DFT results

| Crystal | Symmetry | Case | Theory | Remark | Result |
|---|---|---|---|---|---|
| Ac4N2O2BrCl | C222, #21 | - | r2SCAN+D3(BJ)-ATM | - | mean electronic relative permittivity 4.703; long-wavelength refractive index (mean over directions) 2.169 |
| VFeCoAl | F-43m | - | PBEsol+DMFT | - | largest lasting moment of a d shell in the paramagnet 0.459 μB; largest instantaneous moment of a d shell 1.798 μB; mass enhancement of the quasiparticles 1.713 |
| Al2PAs | P-4m2, #115 | +2.4% [001] uniaxial strain | PBEsol on HSE06 bands + spin-orbit coupling | doubtful | electron mobility at 300 K (across the stress, on average) 521.7 cm²/(V s) |
| Ba2CdH6 | Fm-3m, #225 | - | r2SCAN+D3(BJ) | - | formation energy -0.4 eV/atom |
| BaYSe2F | P4/mmm, #123 | - | rev-vdW-DF2 | - | hole mass (harmonic mean over directions) 0.406 m_e |
| CsRb2MgI5 | Immm, #71 | - | LDA | - | theoretical smallest direct gap 2.740 eV |
| B2AsSb | R3m, #160 | - | PET-OMAD-S (machine-learned potential) | without LO-TO splitting | highest zone-center phonon frequency 664 cm-1 |
| CsInC2S6 | R-3, #148 | - | WC | - | mean electron effective mass 0.66 m_e |
| Ca4N2ClI | R-3m, #166 | - | PET-OMat-S (machine-learned potential) | - | bulk modulus 53 GPa |
| VAg3Cu2 | P4/mmm, #123 | - | GGA-PBEsol | not the ground state; doubtful; without LO-TO splitting | highest zone-center phonon frequency 234 cm-1 |
| In2Ga2NP2As | Pmm2, #25 | - | r²SCAN | - | formation energy -0.3 eV/atom |
| NiAs-type scandium monotelluride | - | +2% isotropic strain within the (11-20) plane | LDA | - | density of states within about 0.2 eV of the Fermi level 0.827 states/eV per atom; mean Fermi velocity 3.106 10⁵ m/s; energy relative to the unstrained cell 8.210 meV/atom; mean in-plane stress, positive in tension 2.600 GPa |
| TiGaSb | P4/nmm | - | r²SCAN | - | resistivity from phonons at 300 K (in the basal plane) 55.67 μΩ cm; resistivity from phonons at 300 K (along c) 97.75 μΩ cm; electron-phonon coupling constant λ 1.157; electrons' mean free path at 300 K 1.906 nm |
| MgIn2SeS3 | P1 | +3.6% uniaxial strain along [100] | GGA-PBEsol | - | theoretical band gap 1.6 eV |
| Ca6Se3TeS2 | C2/m | - | HSE06 | - | density 3.530 g/cm³; mean distance to the nearest neighbour 2.892 Å; lattice constant a 13.24 Å; lattice constant b 5.967 Å; lattice constant c 8.392 Å; β of the conventional cell 108.4 ° |
| Nb2MoPt | P4/mmm | - | r²SCAN | - | density 11.85 g/cm³; mean distance to the nearest neighbour 2.775 Å; lattice constant a 3.275 Å; lattice constant c 6.232 Å; mean distance from the Pt site to its 14 nearest neighbours 2.995 Å |
| PdSe2Br6 | P-1 | at 2 GPa | evGW@r2SCAN | - | theoretical band gap 2.3 eV |
| InAl3P4 | I4/mmm | - | GGA-PBEsol | - | density of states within about 0.2 eV of the Fermi level 0.455 states/eV per atom; shear modulus (Hill average) 37.47 GPa; Young's modulus (Hill average) 100.0 GPa; elastic constant C11 183.1 GPa; elastic constant C12 56.11 GPa; elastic constant C13 61.45 GPa |
| cubic BaMoO3 | - | +1% [001] uniaxial strain | HSE12s | without LO-TO splitting | highest zone-center phonon frequency 563 cm-1 |
| CuPt-ordered GaAlAs2 | - | - | GGA-PBEsol | - | volume 23 Å³/atom |
| LuTaS4 | C2/c, #15 | +1.5% [001] uniaxial strain | HSE12+SOC | - | theoretical smallest direct gap 1.710 eV; energy relative to the unstrained cell 2.002 meV/atom; uniaxial stress, positive in tension 2.045 GPa |
| ScInZnSe3 | Cmcm, #63 | - | HSE06 | without LO-TO splitting | highest zone-center phonon frequency 267 cm-1 |
| Y2Pt3Zn | R-3m, #166 | - | HSE06 | - | density of states within about 0.2 eV of the Fermi level 0.375 states/eV per atom |
| Mg3Zn2Se2Te3 | R3m, #160 | +3% equibiaxial strain in (10-10), other strain components zero | BLYP | - | energy relative to the unstrained cell 14.09 meV/atom; mean in-plane stress, positive in tension 2.197 GPa |